Calculations on ordered Sr0.5Ca0.5 (space group R-3m) with LDA yield a computed electronic band gap of 0.00 eV.

With LAK, we obtain for NaLa2FeO6 (space group R-3) (-1% equibiaxial strain in (11-20)) (remark: doubtful) an electron band mass of 1.92 m_0.